Calculated properties

Sn2TiSiO8 (I-4m2); GW (G₀W₀@PBE); calculated Eg 3.93 eV
CsGeI2Br (Pmmm), +1% equibiaxial strain in (001); DFT (PBEsol); calculated Eg 1.38 eV